{"formula": "Ru2Ga3", "sg": "I4/mmm, No. 139", "xc": "DFT-PBEsol", "c44 [GPa]": 63.78, "Poisson's ratio from the Hill-averaged bulk and shear moduli": 0.331, "longitudinal wave velocity of the polycrystalline aggregate [km/s]": 5.377, "speed of sound (shear waves, polycrystal) [km/s]": 2.701, "Debye characteristic temperature from elastic data [K]": 377.3}
{"formula": "Mo4V2C3", "sg": "P31m", "xc": "SevenNet-l3i5 (machine-learned potential)", "c44 [GPa]": 81.21, "Poisson's ratio from the Hill-averaged bulk and shear moduli": 0.338, "longitudinal wave velocity of the polycrystalline aggregate [km/s]": 6.383, "speed of sound (shear waves, polycrystal) [km/s]": 3.154, "Debye characteristic temperature from elastic data [K]": 458.6}
{"formula": "ZnGa2GeO6", "sg": "P-3m1, No. 164", "xc": "rVV10", "c44 [GPa]": 27.27, "Poisson's ratio from the Hill-averaged bulk and shear moduli": 0.286}
{"formula": "TiTa2Mo5", "sg": "I4/mmm, No. 139", "xc": "EAM (force field)", "c44 [GPa]": 103.8, "Poisson's ratio from the Hill-averaged bulk and shear moduli": 0.312, "longitudinal wave velocity of the polycrystalline aggregate [km/s]": 5.573, "speed of sound (shear waves, polycrystal) [km/s]": 2.916, "Debye characteristic temperature from elastic data [K]": 383.0}
{"formula": "Ba2Sc2Si2O", "sg": "I4/mmm", "xc": "DFT-PBEsol", "c44 [GPa]": 19.94, "Poisson's ratio from the Hill-averaged bulk and shear moduli": 0.191, "longitudinal wave velocity of the polycrystalline aggregate [km/s]": 4.464, "speed of sound (shear waves, polycrystal) [km/s]": 2.758, "Debye characteristic temperature from elastic data [K]": 315.6}
{"formula": "SrRhAs", "sg": "P63/mmc, No. 194", "xc": "PET-OMat-S (machine-learned potential)", "c44 [GPa]": 24.43, "Poisson's ratio from the Hill-averaged bulk and shear moduli": 0.331, "longitudinal wave velocity of the polycrystalline aggregate [km/s]": 4.046, "speed of sound (shear waves, polycrystal) [km/s]": 2.036, "Debye characteristic temperature from elastic data [K]": 236.4}
{"formula": "ScNaTe2", "sg": "P-3m1, No. 164", "xc": "PET-OMat-S (machine-learned potential)", "c44 [GPa]": 15.69, "Poisson's ratio from the Hill-averaged bulk and shear moduli": 0.259, "longitudinal wave velocity of the polycrystalline aggregate [km/s]": 3.542, "speed of sound (shear waves, polycrystal) [km/s]": 2.020, "Debye characteristic temperature from elastic data [K]": 216.2}
{"formula": "NaCa2AgBr6", "sg": "R3, No. 146", "xc": "PET-OMat-S (machine-learned potential)", "c44 [GPa]": 9.10, "Poisson's ratio from the Hill-averaged bulk and shear moduli": 0.352, "longitudinal wave velocity of the polycrystalline aggregate [km/s]": 3.083, "speed of sound (shear waves, polycrystal) [km/s]": 1.473, "Debye characteristic temperature from elastic data [K]": 156.4}
{"formula": "SrYGa4", "sg": "I-4m2, No. 119", "xc": "SevenNet-0 (machine-learned potential)", "c44 [GPa]": 11.98, "Poisson's ratio from the Hill-averaged bulk and shear moduli": 0.386, "longitudinal wave velocity of the polycrystalline aggregate [km/s]": 3.581, "speed of sound (shear waves, polycrystal) [km/s]": 1.542, "Debye characteristic temperature from elastic data [K]": 181.4}
{"formula": "Bi2Sc2AlN5", "sg": "R3m, No. 160", "xc": "PET-OMat-S (machine-learned potential)", "c44 [GPa]": 88.68, "Poisson's ratio from the Hill-averaged bulk and shear moduli": 0.283, "longitudinal wave velocity of the polycrystalline aggregate [km/s]": 5.649, "speed of sound (shear waves, polycrystal) [km/s]": 3.109, "Debye characteristic temperature from elastic data [K]": 439.0}
{"formula": "CuAuCdSnTe4", "sg": "I-4, No. 82", "xc": "PET-OMAD-S (machine-learned potential)", "c44 [GPa]": 19.93, "Poisson's ratio from the Hill-averaged bulk and shear moduli": 0.364, "longitudinal wave velocity of the polycrystalline aggregate [km/s]": 3.169, "speed of sound (shear waves, polycrystal) [km/s]": 1.465, "Debye characteristic temperature from elastic data [K]": 156.4}
{"formula": "NbMo2", "sg": "P4/mmm, No. 123", "xc": "PET-OMat-S (machine-learned potential)", "c44 [GPa]": 63.08, "Poisson's ratio from the Hill-averaged bulk and shear moduli": 0.339, "longitudinal wave velocity of the polycrystalline aggregate [km/s]": 5.909, "speed of sound (shear waves, polycrystal) [km/s]": 2.913, "Debye characteristic temperature from elastic data [K]": 382.2}
{"formula": "MgCdGe2Bi4", "sg": "I-4", "xc": "PET-OMat-S (machine-learned potential)", "c44 [GPa]": 13.66, "max. Γ phonon freq. (computed cell) [cm^-1]": 213.4, "Poisson's ratio from the Hill-averaged bulk and shear moduli": 0.354, "longitudinal wave velocity of the polycrystalline aggregate [km/s]": 2.730, "speed of sound (shear waves, polycrystal) [km/s]": 1.298, "Debye characteristic temperature from elastic data [K]": 131.4}
{"formula": "ordered RbBr0.2I0.8", "sg": "I4/mmm, No. 139", "xc": "PET-MAD-S 1.6 (machine-learned potential)", "c44 [GPa]": 3.92, "Poisson's ratio from the Hill-averaged bulk and shear moduli": 0.243, "longitudinal wave velocity of the polycrystalline aggregate [km/s]": 2.366, "speed of sound (shear waves, polycrystal) [km/s]": 1.379, "Debye characteristic temperature from elastic data [K]": 124.5}
{"formula": "Tl2PBi", "sg": "I-42d, No. 122", "xc": "MACE-MPA-0 (machine-learned potential)", "c44 [GPa]": 9.50, "Poisson's ratio from the Hill-averaged bulk and shear moduli": 0.394, "longitudinal wave velocity of the polycrystalline aggregate [km/s]": 2.415, "speed of sound (shear waves, polycrystal) [km/s]": 1.010, "Debye characteristic temperature from elastic data [K]": 104.8}
{"formula": "LaFeCoP2", "sg": "I-4m2", "xc": "MACE-MPA-0 (machine-learned potential)", "c44 [GPa]": 46.87, "Poisson's ratio from the Hill-averaged bulk and shear moduli": 0.326, "longitudinal wave velocity of the polycrystalline aggregate [km/s]": 5.404, "speed of sound (shear waves, polycrystal) [km/s]": 2.748, "Debye characteristic temperature from elastic data [K]": 365.9}
{"formula": "SrLi2O2", "sg": "I41/amd, No. 141", "xc": "SevenNet-l3i5 (machine-learned potential)", "c44 [GPa]": 38.72, "Poisson's ratio from the Hill-averaged bulk and shear moduli": 0.265, "longitudinal wave velocity of the polycrystalline aggregate [km/s]": 6.031, "speed of sound (shear waves, polycrystal) [km/s]": 3.411, "Debye characteristic temperature from elastic data [K]": 468.7}
{"formula": "luzonite Cu3AsS4", "measured": "Cu3AsS4 (phase not stated): longitudinal speed of sound = 5.5 km/s (298 K, ultrasound), transverse speed of sound = 3.3 km/s (298 K, ultrasound)", "xc": "PET-OMAD-S (machine-learned potential)", "c44 [GPa]": 41.72, "Poisson's ratio from the Hill-averaged bulk and shear moduli": 0.343, "longitudinal wave velocity of the polycrystalline aggregate [km/s]": 5.123, "speed of sound (shear waves, polycrystal) [km/s]": 2.502, "Debye characteristic temperature from elastic data [K]": 320.6}
{"formula": "Sr4PBiO", "sg": "I4mm, No. 107", "xc": "MACE-MPA-0+D3(BJ) (machine-learned potential)", "c44 [GPa]": 21.03, "Poisson's ratio from the Hill-averaged bulk and shear moduli": 0.256, "longitudinal wave velocity of the polycrystalline aggregate [km/s]": 3.933, "speed of sound (shear waves, polycrystal) [km/s]": 2.251, "Debye characteristic temperature from elastic data [K]": 243.1}
{"formula": "LaCu2Ag3", "sg": "P6/mmm, No. 191", "xc": "SevenNet-l3i5 (machine-learned potential)", "c44 [GPa]": 29.05, "Poisson's ratio from the Hill-averaged bulk and shear moduli": 0.351, "longitudinal wave velocity of the polycrystalline aggregate [km/s]": 3.750, "speed of sound (shear waves, polycrystal) [km/s]": 1.797, "Debye characteristic temperature from elastic data [K]": 223.1}
{"formula": "NbCoSi", "sg": "P4/nmm, No. 129", "xc": "MACE-MPA-0 (machine-learned potential)", "c44 [GPa]": 109.8, "Poisson's ratio from the Hill-averaged bulk and shear moduli": 0.277, "longitudinal wave velocity of the polycrystalline aggregate [km/s]": 6.777, "speed of sound (shear waves, polycrystal) [km/s]": 3.764, "Debye characteristic temperature from elastic data [K]": 522.8}
{"formula": "ZrAuCu", "sg": "I4mm, No. 107", "xc": "SevenNet-0 (machine-learned potential)", "c44 [GPa]": 26.37, "Poisson's ratio from the Hill-averaged bulk and shear moduli": 0.438}
{"formula": "La2MgO2", "sg": "I4/mmm", "xc": "SevenNet-l3i5 (machine-learned potential)", "c44 [GPa]": 13.91, "Poisson's ratio from the Hill-averaged bulk and shear moduli": 0.382, "longitudinal wave velocity of the polycrystalline aggregate [km/s]": 3.678, "speed of sound (shear waves, polycrystal) [km/s]": 1.607, "Debye characteristic temperature from elastic data [K]": 186.2}
{"formula": "SnGe4Si", "sg": "P3m1", "xc": "MACE-MPA-0 (machine-learned potential)", "c44 [GPa]": 26.66, "Poisson's ratio from the Hill-averaged bulk and shear moduli": 0.297, "empirically predicted hardness H_V [GPa]": 4.583, "longitudinal wave velocity of the polycrystalline aggregate [km/s]": 4.625, "speed of sound (shear waves, polycrystal) [km/s]": 2.486, "Debye characteristic temperature from elastic data [K]": 284.0}
{"formula": "Ti3WZn2", "sg": "P4/mmm", "xc": "PET-MAD-S 1.6 (machine-learned potential)", "c44 [GPa]": 66.67, "Poisson's ratio from the Hill-averaged bulk and shear moduli": 0.342, "longitudinal wave velocity of the polycrystalline aggregate [km/s]": 4.811, "speed of sound (shear waves, polycrystal) [km/s]": 2.361, "Debye characteristic temperature from elastic data [K]": 315.8}
{"formula": "Ti4CoPd", "sg": "P4/mmm, No. 123", "xc": "MACE-MPA-0 (machine-learned potential)", "c44 [GPa]": 67.44, "Poisson's ratio from the Hill-averaged bulk and shear moduli": 0.367, "longitudinal wave velocity of the polycrystalline aggregate [km/s]": 5.824, "speed of sound (shear waves, polycrystal) [km/s]": 2.669, "Debye characteristic temperature from elastic data [K]": 361.2}
{"formula": "MgScPtZn", "sg": "F-43m, No. 216", "xc": "HISS", "c44 [GPa]": 70.52, "Poisson's ratio from the Hill-averaged bulk and shear moduli": 0.308, "longitudinal wave velocity of the polycrystalline aggregate [km/s]": 4.521, "speed of sound (shear waves, polycrystal) [km/s]": 2.382, "Debye characteristic temperature from elastic data [K]": 308.1}
{"formula": "Lu2PdAl6", "sg": "P-3m1, No. 164", "xc": "PET-MAD-S 1.6 (machine-learned potential)", "c44 [GPa]": 38.78, "Poisson's ratio from the Hill-averaged bulk and shear moduli": 0.278, "longitudinal wave velocity of the polycrystalline aggregate [km/s]": 4.915, "speed of sound (shear waves, polycrystal) [km/s]": 2.723, "Debye characteristic temperature from elastic data [K]": 344.1}
{"formula": "Na2CdGeSe4", "sg": "I-4, No. 82", "xc": "PET-MAD-S 1.6 (machine-learned potential)", "c44 [GPa]": 13.10, "Poisson's ratio from the Hill-averaged bulk and shear moduli": 0.366, "longitudinal wave velocity of the polycrystalline aggregate [km/s]": 3.113, "speed of sound (shear waves, polycrystal) [km/s]": 1.431, "Debye characteristic temperature from elastic data [K]": 157.0}
{"formula": "BaCuSb", "sg": "P-6m2, No. 187", "xc": "DFT (LDA)", "c44 [GPa]": 30.48, "Poisson's ratio from the Hill-averaged bulk and shear moduli": 0.255, "longitudinal wave velocity of the polycrystalline aggregate [km/s]": 3.889, "speed of sound (shear waves, polycrystal) [km/s]": 2.232, "Debye characteristic temperature from elastic data [K]": 245.6}
{"formula": "Ca2OS", "sg": "R-3m, No. 166", "xc": "MACE-MPA-0 (machine-learned potential)", "c44 [GPa]": 54.76, "Poisson's ratio from the Hill-averaged bulk and shear moduli": 0.255, "longitudinal wave velocity of the polycrystalline aggregate [km/s]": 6.949, "speed of sound (shear waves, polycrystal) [km/s]": 3.987, "Debye characteristic temperature from elastic data [K]": 500.4}
{"formula": "Hf3MnO", "sg": "Pm-3m", "xc": "DFT-PBEsol", "c44 [GPa]": 75.82, "largest single-site spin moment (m_max) [μ_B]": 3.066, "Poisson's ratio from the Hill-averaged bulk and shear moduli": 0.269, "longitudinal wave velocity of the polycrystalline aggregate [km/s]": 4.641, "speed of sound (shear waves, polycrystal) [km/s]": 2.609, "Debye characteristic temperature from elastic data [K]": 341.4}